{"compound": "monoclinic hafnium(IV) oxide", "space_group": "P2_1/c, #14", "system": "manganese substituting for hafnium (Mn_Hf), total magnetic moment 4 μB for q = +1 and 3 μB for q = 0", "method": "HISS + one-dimensional multiphonon theory with HSE06 coupling", "remark": "the spin is unsure; the host also self-traps holes; other routes probably dominate; such values missed their lab check badly, and real capture can be far faster", "direct MPE hole capture cross section at room temperature (initial charge 0) [cm²]": 5e-17}
{"compound": "beta-trisilicon tetranitride", "space_group": "P6_3/m, #176", "system": "germanium substituting for nitrogen (Ge_N), N site type: 3 × Si at mean 1.73 Å, spin polarization 0 μB at q = +1 and 1 μB at q = 0", "method": "HISS + one-dimensional multiphonon theory with HSE06 coupling", "remark": "one charge is never the lowest (negative U); other routes probably dominate; depends on where the coupling is taken; such values missed their lab check badly, and real capture can be far faster", "direct multiphonon electron capture cross-section at room temperature, charge state +1 [cm²]": 1.2e-15}
{"compound": "GaN (gallium mononitride)", "system": "complex formed by silicon substituting for gallium and a nitrogen vacancy defect (Si_Ga–Vac_N), μ_tot(q = +3) = 1 μB, μ_tot(q = +2) = 0 μB, q = +3 in a metastable atomic configuration", "method": "HSE06 + one-dimensional multiphonon theory", "remark": "one charge is never the lowest (negative U); the pair isn't bound at some charges; from an extrapolated curve; other routes probably dominate; such values missed their lab check badly, and real capture can be far faster", "direct multiphonon electron capture cross-section at room temperature, charge state +3 [cm²]": 1.6e-24, "direct multiphonon electron capture cross-section at 450 K, charge state +3 [cm²]": 1.3e-22, "Cn (300 K, direct multiphonon capture, defect charge q = +3 before capture) [cm³/s]": 4.2e-17}
{"compound": "4H-carborundum", "space_group": "P6_3mc, #186", "system": "carbon self-interstitial (C_i), total magnetic moment 0 μB for q = +2 and 1 μB for q = +1", "method": "r2SCAN + one-dimensional multiphonon theory with HSE06 coupling", "remark": "from an extrapolated curve; other routes probably dominate; such values missed their lab check badly, and real capture can be far faster", "direct multiphonon electron capture cross-section at room temperature, charge state +2 [cm²]": 3.7e-22}
{"compound": "InGaZnO4 (indium gallium zinc oxide)", "space_group": "P2/m, #10", "system": "sulfur substituting for oxygen (S_O), cation-ordered structure, O site coordinated by 3 In + 1 Zn (mean distance 2.12 Å), total magnetic moment 0 μB for q = +4 and 1 μB for q = +3", "method": "HISS + one-dimensional multiphonon theory with HSE06 coupling", "remark": "it has rearranged away from the named sites; one charge is never the lowest (negative U); an unsure charge correction; from an extrapolated curve; other routes probably dominate; such values missed their lab check badly, and real capture can be far faster", "direct multiphonon electron capture cross-section at room temperature, charge state +4 [cm²]": 2.5e-16}